When LuScTe$_{2}$BrCl [Pmm2] (-1.5% biaxial strain in the (001) plane) is calculated with LDA, the strain-induced change in total energy is 5.072 meV per atom and the avg. in-plane stress (+ = tension) is -1.746 GPa.

We ran r²SCAN+D3(BJ) on hexagonal zinc telluride [P6$_{3}$mc] (+4.5% uniaxial strain along [0001]) and found that its strain-induced change in total energy is 15.25 meV per atom and its uniaxial stress (tension positive) is 4.062 GPa.

When ordered InP$_{0.8}$Sb$_{0.2}$ [I$\bar{4}$m2] (-3% biaxial strain in the (001) plane) is calculated with GFN1-xTB (tight binding), the strain-induced change in total energy is 11.36 meV per atom and the avg. in-plane stress (+ = tension) is -2.163 GPa.

When TaNO [C2/m] (-2.4% biaxial strain in the (100) plane) is calculated with PBEsol, the strain-induced change in total energy is 16.96 meV per atom and the avg. in-plane stress (+ = tension) is -8.381 GPa.

When zincblende cadmium monosulfide [F$\bar{4}$3m] (+2% uniaxial strain along [001], other dimensions held) is calculated with vdW-DF-cx, the strain-induced change in total energy is 1.899 meV per atom and the uniaxial stress (tension positive) is 1.368 GPa.

We ran SevenNet-l3i5 (machine-learned potential) on WGe2 [I4/mmm] (+1% biaxial strain in the (001) plane) and found that its strain-induced change in total energy is 3.164 meV per atom and its avg. in-plane stress (+ = tension) is 3.203 GPa.

We ran Stillinger-Weber (force field) on cadmium(II) telluride (+3% uniaxial strain along [110]) and found that its strain-induced change in total energy is 4.948 meV per atom and its uniaxial stress (tension positive) is 1.552 GPa.

We ran PBEsol on Rb3CdH5 [I4/mcm] (+2.4% biaxial strain in the (001) plane, other dimensions held) and found that its strain-induced change in total energy is 2.222 meV per atom and its avg. in-plane stress (+ = tension) is 0.681 GPa.

We ran PET-OMat-S (machine-learned potential) on aluminium arsenide (-0.75% biaxial strain in the (001) plane) and found that its strain-induced change in total energy is 0.943 meV per atom and its avg. in-plane stress (+ = tension) is -0.840 GPa.

When Si$_{5}$C$_{3}$ [R3m] (+2% uniaxial strain along [0001], other dimensions held) is calculated with non-SCC DFTB (tight binding) (remark: doubtful: it relaxed to a cell whose proportions differ from the given one's by over 8%), the strain-induced change in total energy is 7.001 meV per atom and the uniaxial stress (tension positive) is 7.329 GPa.

When trizirconium tetranitride [R$\bar{3}$m] (+0.8% biaxial strain in the (0001) plane) is calculated with PET-OMAD-S (machine-learned potential), the strain-induced change in total energy is 2.306 meV per atom and the avg. in-plane stress (+ = tension) is 3.735 GPa.

We ran WC on ilmenite-type zinc tin trioxide (+2.4% uniaxial strain along [0001]) and found that its strain-induced change in total energy is 3.322 meV per atom and its uniaxial stress (tension positive) is 3.841 GPa.

When Ta$_{5}$V [P4/mmm] (+3% uniaxial strain along [110]) is calculated with PET-OMat-S (machine-learned potential), the strain-induced change in total energy is 4.578 meV per atom and the uniaxial stress (tension positive) is 2.960 GPa.

When β-indium(II) selenide [P6$_{3}$/mmc] (+0.5% uniaxial strain along [11-20]) is calculated with r²SCAN+D3(BJ), the strain-induced change in total energy is 0.138 meV per atom and the uniaxial stress (tension positive) is 0.297 GPa.

When ordered Sn$_{0.25}$Si$_{0.75}$ [P$\bar{3}$m1] (+4.5% uniaxial strain along [0001], other dimensions held) is calculated with r2SCAN, the strain-induced change in total energy is 25.27 meV per atom and the uniaxial stress (tension positive) is 7.344 GPa.

When KNa$_{2}$Au$_{3}$P$_{2}$ [R$\bar{3}$m] (+3% shear strain between [1-100] and [0001]) is calculated with PBEsol, the strain-induced change in total energy is 1.058 meV per atom and the shear component of the stress tensor is 0.499 GPa.

We ran r²SCAN+D4 on Sb2S2Te [R-3m] (-0.75% biaxial strain in the (0001) plane) and found that its strain-induced change in total energy is 0.906 meV per atom and its avg. in-plane stress (+ = tension) is -0.722 GPa.

We ran PET-MAD-S 1.6 (machine-learned potential) on Cs2HgPo2 [C2/m] (+1.5% uniaxial strain along [001]) and found that its strain-induced change in total energy is 0.684 meV per atom and its uniaxial stress (tension positive) is 0.121 GPa.

When Ga$_{3}$P$_{2}$As [P3m1] (-1.5% biaxial strain in the (0001) plane) is calculated with MACE-MPA-0+D3(BJ) (machine-learned potential), the strain-induced change in total energy is 5.172 meV per atom and the avg. in-plane stress (+ = tension) is -2.661 GPa.

We ran LDA on CaBi [P6$_{3}$/mmc] (-1.6% biaxial strain in the (0001) plane) (remark: doubtful) and found that its strain-induced change in total energy is 5.303 meV per atom.

We ran PBEsol on half-Heusler ZrNiGe [F-43m] (-1.5% biaxial strain in the (001) plane) and found that its strain-induced change in total energy is 7.244 meV per atom and its avg. in-plane stress (+ = tension) is -4.708 GPa.

When AgCNS [C2/c] (+1.5% shear strain between [010] and [100]) is calculated with r2SCAN (remark: doubtful: it relaxed to a cell whose proportions differ from the given one's by over 8%), the strain-induced change in total energy is 0.191 meV per atom and the shear component of the stress tensor is 0.223 GPa.

We ran r2SCAN on Rb$_{2}$In$_{2}$PbSn [P4mm] (+5.4% shear strain between [001] and [110]) and found that its strain-induced change in total energy is 2.254 meV per atom and its shear component of the stress tensor is 0.379 GPa.

We ran PBEsol on Be$_{4}$Si$_{3}$CN$_{8}$ [C2] (-1.2% uniaxial strain along [001]) and found that its strain-induced change in total energy is 1.768 meV per atom and its uniaxial stress (tension positive) is -5.894 GPa.